Ru₂MoCr₃ in No. 166; MACE-MPA-0 (machine-learned potential); formation enthalpy: 0.2 eV atom⁻¹
Li₂SrTe₂ in No. 139; DFT-LDA; formation enthalpy: -1.3 eV atom⁻¹
Ag2ZnSiS2Se2 in Fmm2; DFT (PBEsol); formation enthalpy: -0.4 eV atom⁻¹
Ti₂Nb₂CN₂ in No. 44; r2SCAN+SOC; formation enthalpy: -1.2 eV atom⁻¹
Sn₄S₇Se in No. 8; r2SCAN meta-GGA (remark: doubtful: it includes the strain energy of another functional's geometry); formation enthalpy: -0.5 eV atom⁻¹
PbGe₂Si₅ in No. 156; PET-OMat-S (machine-learned potential); formation enthalpy: 0.2 eV atom⁻¹
GaMg₂AgO₄ in No. 121; RPA@r2SCAN; formation enthalpy: -2.1 eV atom⁻¹
silver indium ditelluride in No. 160; MS0; formation enthalpy: -0.2 eV atom⁻¹; vs experimental value: AgInTe2 (I-42d): formation enthalpy = -123 kJ/mol
Cd₄BeTe₅ in No. 82; HSE06 hybrid DFT; formation enthalpy: -0.6 eV atom⁻¹
VIrGe in F-43m; RPA@r2SCAN; formation enthalpy: -0.5 eV atom⁻¹
ReRh2 in Cmcm; DFT (PBEsol); formation enthalpy: -0.2 eV atom⁻¹
ZnNbTi₂ in No. 139; r2SCAN meta-GGA; formation enthalpy: -0.1 eV atom⁻¹
Ga6PNSb4 in C222; DFT-LDA; formation enthalpy: -0.1 eV atom⁻¹
Nb₂PbSrO₈ in No. 12; DFT (PBEsol); formation enthalpy: -2.3 eV atom⁻¹
MgOF in C2/m; SevenNet-0 (machine-learned potential); formation enthalpy: -2.5 eV atom⁻¹
Ti6PdPt in Pm-3; r2SCAN meta-GGA; formation enthalpy: -0.5 eV atom⁻¹
PtPdSr₂H₈ in No. 12; DFT (PBEsol); formation enthalpy: -0.5 eV atom⁻¹
Ag₂YMgSi₂ in No. 164; MS-PBEl (remark: doubtful: it includes the strain energy of another functional's geometry); formation enthalpy: -0.3 eV atom⁻¹
LiScSSe in No. 160; PET-MAD-S 1.6 (machine-learned potential); formation enthalpy: -1.9 eV atom⁻¹